Simulation summary

[r2SCAN+rVV10] Pt2Se3Te (P2/m), Br substituting for Te, 1 in 4: lattice constant a = 6.571 Å, lattice constant b = 3.790 Å, lattice constant c = 10.65 Å, mean distance from the doped site to its 3 nearest neighbours = 2.699 Å, change in volume per atom = 0.388 %
[GGA-PBEsol] CuMgNiY (F-43m), (110) slab, 9.2 Å thick film: surface energy = 1.13 J/m²
[PET-OMat-S (machine-learned potential)] Au₂BiNi₆SbSn₄ (P1): bulk modulus = 102 GPa
[r²SCAN] RhCoZnAl (F-43m), neutral Al vacancy, 32-atom cell: mean outward shift of the defect site's first shell of neighbours = -0.068 Å, largest shift of a host atom = 0.102 Å
[GGA-PBEsol] tetragonal S₂Si: calculated widest gap near the Fermi level = 2.910 eV, calculated gap between filled and empty levels = 2.910 eV
[r2SCAN+SOC] CsH₅K₄ (C2/m), (010) slab, 8.1 Å thick film: surface energy = 0.29 J/m²
[LDA+U] Sc2TiO5 (Cmc21), Ca substituting for Sc (site 1 of 2), 1 in 12: calculated widest gap near the Fermi level = 2.878 eV, calculated gap between filled and empty levels = 0.656 eV
[HSE] Al₂Ir (P-62m), (10-10) slab, 6.1 Å thick film: work function = 4.69 eV
[HSE] Sc2HfPd3Ge3 (Amm2), (010) surface, 5.8 Å film: work function = 3.59 eV
[vdW-DF3-opt2] In₅ScZr₄ (P4/mmm): density of states within about 0.2 eV of the Fermi level = 0.781 states/eV per atom
[HISS] LuGaB2O5N (P1), close pair: calculated widest gap near the Fermi level = 3.586 eV, calculated gap between filled and empty levels = 3.586 eV, net spin moment of the cell = 2 μB, largest spin moment on one atom = 0.569 μB
[GGA-PBEsol] Pb₅SSe₂Te₂ (I4mm), (100) slab, 9.3 Å thick film: surface energy = 0.25 J/m²
[HSE] C₄Nb₃W (R-3m), (11-20) slab, 7.8 Å thick film: work function = 3.93 eV
[r²SCAN] BaGaPt (P2₁3), neutral Ba interstitial, 24-atom simulation cell: density of states within about 0.4 eV of the Fermi level = 0.474 states/eV per atom
[AM05] Cu₂Sr₂Zn (C2/m), Li-on-Cu substitution, 1-in-14 replacement (remark: doubtful: it includes the strain energy of another functional's geometry): substitution energy = 0.07 eV
[SOGGA11] Nb3In (P4/mmm), Sn substituting for In, 1 in 8: substitution energy = -0.53 eV